Computed values

- SrCuMnTe₃(010) surface (P2₁/m, No. 11), 8.3 Å thick: r²SCAN net spin moment 0.67 μ_B/atom
- Fe₇Co(100) surface (I4/mmm, No. 139), 7.9 Å thick: GGA-PBEsol net spin moment 2.41 μ_B/atom
- TiPd₃Zn₂(101) surface (P4/mmm, No. 123), 11.0 Å thick: r2SCAN+D3(BJ)-ATM net spin moment 0.17 μ_B/atom
- CoPt₅(010) surface (Cmmm, No. 65), 17.4 Å thick: r²SCAN net spin moment 0.57 μ_B/atom
- tetragonal diiron boride(101) surface (I4/mcm, No. 140), 6.4 Å thick: GGA-PBEsol net spin moment 1.36 μ_B/atom
- RuCrO₄ (Cmmm, No. 65): r²SCAN (remark: doubtful) net spin moment 0.28 μ_B/atom
- VMnRuCo(110) surface (F4̄3m, No. 216), 6.2 Å thick: r2SCAN+rVV10 (remark: doubtful) net spin moment 1.05 μ_B/atom
- CoNi₂Zn(110) surface (P4/mmm, No. 123), 3.6 Å thick: optPBE-vdW net spin moment 0.65 μ_B/atom
- Mn₂Co₃Ge (P3̄m1, No. 164): HSE net spin moment 1.82 μ_B/atom
- LiBa₂RuO₆ (Fm3̄m, No. 225): r2SCAN+D3(BJ)-ATM net spin moment 0.10 μ_B/atom
- MoCo8 (I4/mmm): HSE12s net spin moment 1.73 μ_B/atom
- OsO₂Cl₂ (I4/mmm, No. 139): HSE06+D3(BJ) net spin moment 0.15 μ_B/atom
- Ni2Co3Ru5 (Amm2): GGA-PBEsol net spin moment 0.28 μ_B/atom
- CuFeSb(112̄0) surface (R3m, No. 160), 6.1 Å thick: GGA-PBEsol (remark: doubtful: the cells may differ in a second way, such as a distortion that only some of them made, so their differences needn't come from the stated change) net spin moment 0.83 μ_B/atom
- Mn2Ni12AlCd (I4/mmm): MGGAC net spin moment 0.85 μ_B/atom
- CoPt₂Ni₉ (P3̄m1, No. 164): r2SCAN+rVV10 net spin moment 0.81 μ_B/atom
- Fe₅Co₆Si(001) surface (Immm, No. 71), 17.7 Å thick: GGA-PBEsol net spin moment 1.86 μ_B/atom
- CoPt₂ (P6̄2m, No. 189): GGA-PBEsol net spin moment 0.93 μ_B/atom
- CoPt₂Ni(110) surface (Pmm2, No. 25), 4.3 Å thick: GGA-PBEsol net spin moment 0.88 μ_B/atom
- AgNiO₂ (silver nickelate) (C2/m, No. 12), (100)-oriented surface, 5.2 Å thick: r²SCAN net spin moment 0.25 μ_B/atom
- FeBi2HfO6 (P21/c), (010) surface, 6.0 Å film: r2SCAN+rVV10 net spin moment 0.40 μ_B/atom
- FeBi2F8 (C2/m): r2SCAN+rVV10 net spin moment 0.36 μ_B/atom
- CrTi₂ZrN₄(112̄0) surface (R3m, No. 160), 6.1 Å thick: r²SCAN net spin moment 0.37 μ_B/atom
- TiAu₂Al, thin (110)-oriented layer, around 9 angstroms thick, outermost aluminum swapped out for indium: r²SCAN net spin moment 0.27 μ_B/atom